Calculated properties

formula & symmetry & case & method & remark & result & lab value \\
\hline
BiZn7O3F13 & P21/m & - & r²SCAN+rVV10 & - & net magnetic moment μ 0.00 μ_B/atom & - \\
SnZnLiSbO$_{6}$ & R3, #146 & - & r²SCAN+rVV10 & - & B$_{0}$ 134 GPa & - \\
ZnCdAsI & Pna2$_{1}$, #33 & - & r²SCAN+rVV10 & - & volume 29.7 Å3/atom & - \\
MnP-type nickel monosilicide(011) surface & - & - & r²SCAN & on (011), S nearest to Si, H to Ni & r²SCAN barrier height ΔE‡ for dissociating adsorbed H$_{2}$S 0.02 eV; H$_{2}$S dissociation TS energy (r2SCAN) -0.33 eV & - \\
ZnTe (zinc telluride) & Pnnm, #58 & - & r²SCAN+rVV10 & - & net magnetic moment μ 0.00 μ_B/atom & - \\
Os$_{5}$Gd$_{2}$NaSi$_{5}$ & P4/nmm, #129 & - & r²SCAN & - & ΔE$_{f}$ -0.63 eV/atom & - \\
GaKSe$_{2}$(301) surface & I4/mcm, #140 & - & r²SCAN+rVV10 & - & surface energy γ 0.42 J/m^2 & - \\
Cu9Nb8O24 & C2/m & (110) surface & r²SCAN & - & ionization energy 4.23 eV & - \\
RuNiMo$_{2}$ & I4/mmm, #139 & - & r²SCAN & - & ΔE$_{f}$ 0.01 eV/atom & - \\
BTe & P63/mmc & interstitial H & r²SCAN+rVV10, against HSE06's band edges & - & donor energy level below the bottom of the conduction band 1.08 eV; defect acceptor level above the valence band edge 0.57 eV; min(E$_{T}$ − E$_{V}$, E$_{C}$ − E$_{T}$) for the deepest defect level 0.57 eV; ΔE$_{form}$(H_i, q = +1) at the VBM 1.50 eV & - \\
L12 ytterbium trialuminide & - & - & PBEsol & - & mass density 5.78 g cm⁻³; D(E$_{F}$) 0.47 per eV per atom & density 5.683 g/cm³ (X-ray density) \\
BC35N2 & Cm & - & r²SCAN+rVV10 & - & volume 8.8 Å3/atom & - \\
GaIn$_{3}$O$_{6}$ & Pnma, #62 & - & HSE06 & - & calculated smallest valence-to-conduction band separation at the same k-point 2.83 eV; calculated band gap with SOC 2.80 eV & - \\
Ta$_{3}$Na$_{2}$B$_{8}$ & R-3m, #166 & - & r²SCAN & - & mass density 7.81 g cm⁻³; E$_{hull}$ (compound itself excluded from the hull) 64 meV atom⁻¹; atomisation energy per atom 6.31 eV/atom; D(E$_{F}$) 0.20 per eV per atom & - \\
SnMg$_{2}$SiP$_{4}$(110) surface & I-4, #82 & - & r²SCAN+rVV10 & - & surface energy γ 0.96 J/m^2 & - \\
PbS (lead sulfide) & R-3m, #166 & - & rev-vdW-DF2 & - & mean surface energy of the equilibrium morphology 0.40 J/m^2; percentage area of the main crystallographic form in the equilibrium habit 36 %; flatness of the equilibrium crystal habit 1; elongation of the Wulff shape 1.13; degree of sphericity of the equilibrium crystal habit 0.95; formation energy ΔE$_{f}$ for a 5 nm crystallite -0.472 eV/atom & - \\
WZnNa$_{4}$N$_{4}$(011) surface & I222, #23 & - & r²SCAN & - & surface energy γ 0.75 J/m^2 & - \\
Li$_{2}$SbAsF$_{12}$ & R-3, #148 & - & r²SCAN+rVV10 & - & shear modulus 24 GPa; Young's modulus of elasticity 56 GPa & - \\
YBaGe(102) surface & Pnma, #62 & - & r²SCAN & - & surface energy γ 0.59 J/m^2 & - \\
AgGePH$_{3}$I$_{2}$Br & Cc, #9 & - & HSE06 & - & calculated smallest valence-to-conduction band separation at the same k-point 2.65 eV; mass density 3.55 g cm⁻³ & - \\
Al$_{3}$TlRbCs$_{3}$S$_{8}$ & C2, #5 & - & r²SCAN, without spin-orbit coupling, at 300 K & - & m*$_{DOS}$,e 1.31 m0; m*$_{DOS}$,h 5.99 m0 & - \\
Ga$_{6}$Sc$_{12}$CsTe$_{12}$ & P-62m, #189 & - & r²SCAN+rVV10 & - & mean surface energy of the equilibrium morphology 0.41 J/m^2; percentage area of the main crystallographic form in the equilibrium habit 65 %; flatness of the equilibrium crystal habit 3.57; elongation of the Wulff shape 1; degree of sphericity of the equilibrium crystal habit 0.71; formation energy ΔE$_{f}$ for a 5 nm crystallite -1.058 eV/atom & - \\
Hf$_{2}$Y$_{3}$RbO$_{9}$ & P2$_{1}$/m, #11 & - & HSE06 & - & calculated smallest valence-to-conduction band separation at the same k-point 5.29 eV & - \\
Li$_{10}$MgP$_{4}$O$_{16}$(001) surface & Pm, #6 & - & r²SCAN & - & surface energy γ 0.51 J/m^2 & - \\